DFT results

1. monoclinic HfO2 [P21/c], N on O's site, threefold O site, charge +4, 1 unpaired electron, N relaxed off the site, like an interstitial beside a vacancy, no free-carrier scattering, 1e20 defects/cm³, averaged over directions: PBEsol (partly with r2SCAN force constants) + T-matrix and Boltzmann transport (remark: the same calculation in r2SCAN missed its lab check on dopants that give free carriers; leaves out scattering by the defect's spin or reorientation; the host's anharmonic force constants fit less well than usual) κ_lat at 300 K with the defects modeled as pure mass disorder 13.1 W/m-K